Computed values

Task: estimate the optB88-vdW//r²SCAN+rVV10 result for an inhibitor layer of 1,3-diisopropylimidazol-2-ylidene (bound by IiPr → C9H15N2* + ½ H2) on clean Mo(110) (1.54 nm² cell) (remark: r2SCAN+rVV10 missed its lab check on layers' densities and losses).
Answer: reaction energy per added molecule (from 0 to 0.7 per nm²) -3.27 eV, reaction energy per added molecule (from 0.7 to 1.3 per nm²) -2.97 eV and reaction energy per added molecule (from 1.3 to 2 per nm²) -1.60 eV

Q: What does rev-vdW-DF2//r²SCAN+rVV10 give for an inhibitor layer of diethyl sulfide (bound by Et2S → C4H9S* + ½ H2) on bare Cu(111) (1.48 nm² cell) (remark: r2SCAN+rVV10 missed its lab check on layers' densities and losses)?
A: The reaction energy per added molecule (from 0 to 0.7 per nm²) is -0.05 eV, the reaction energy per added molecule (from 0.7 to 1.3 per nm²) is -0.08 eV and the reaction energy per added molecule (from 1.3 to 2 per nm²) is 0.00 eV.

Task: estimate the optB88-vdW//r²SCAN+rVV10 result for an inhibitor layer of butanethiol (bound by BuSH → C4H9S* + H*, opening a bond of the surface) on a-SiO₂ in the dried state (surface concentration of free OH: 1.4/nm²) with Si sites that are strained and exposed (1.45 nm² cell) (remark: r2SCAN+rVV10 missed its lab check on layers' densities and losses; one more molecule would fit; one patch of a glass that a learned potential made; sensitive to the site; the slab has a lower form).
Answer: reaction energy per added molecule (from 0 to 0.7 per nm²) -2.73 eV and reaction energy per added molecule (from 0.7 to 1.4 per nm²) -1.22 eV

Task: estimate the optB88-vdW//r²SCAN+rVV10 result for an inhibitor layer of ethanol (bound by EtOH + OH* → C2H5O* + H2O) on a-Al₂O₃ with a surface OH coverage of 7.2 per nm² (1.11 nm² cell) (remark: r2SCAN+rVV10 missed its lab check on layers' densities and losses; one patch of a glass that a learned potential made; the slab has a lower form).
Answer: reaction energy per added molecule (from 0 to 0.9 per nm²) -0.29 eV, reaction energy per added molecule (from 0.9 to 1.8 per nm²) -0.22 eV, reaction energy per added molecule (from 1.8 to 2.7 per nm²) -0.21 eV, reaction energy per added molecule (from 2.7 to 3.6 per nm²) -0.22 eV, reaction energy per added molecule (from 3.6 to 4.5 per nm²) -0.03 eV and reaction energy per added molecule (from 4.5 to 5.4 per nm²) 0.15 eV

Task: estimate the optB88-vdW on rev-vdW-DF2 geometries result for an ordered monolayer of the sulfonic acid C8H18O3S (R-SO3H → RSO3* + H*, R = octyl, H* on a surface anion) on bare monoclinic HfO2(-111) (remark: not checked against measurements; a small difference, which magnifies errors).
Answer: reaction energy per added molecule (on going from 2.29 to 4.58 per nm², negative if favourable) -2.4 eV

Task: estimate the r²SCAN+rVV10 result for an inhibitor layer of butylphosphonic acid (bound by BuPO3H2 → PC4H10O3* + ½ H2) on bare W(110) (1.48 nm² cell) (remark: this method missed its lab check on layers' densities and losses).
Answer: reaction energy per added molecule (from 0 to 0.7 per nm²) -2.98 eV, reaction energy per added molecule (from 0.7 to 1.3 per nm²) -3.01 eV, reaction energy per added molecule (from 1.3 to 2 per nm²) -3.23 eV, reaction energy per added molecule (from 2 to 2.7 per nm²) -3.07 eV, reaction energy per added molecule (from 2.7 to 3.4 per nm²) -3.18 eV and reaction energy per added molecule (from 3.4 to 4 per nm²) -3.24 eV

Task: estimate the rev-vdW-DF2 result for an ordered monolayer of the alkyne C8H6 (R-C≡CH → RCC* + ½ H2, R = phenyl) on clean Ru(0001) (remark: not checked against measurements; a small difference, which magnifies errors).
Answer: reaction energy per added molecule (on going from 3.17 to 3.97 per nm², negative if favourable) -2.9 eV and reaction energy per added molecule (on going from 3.97 to 4.54 per nm², negative if favourable) -1.9 eV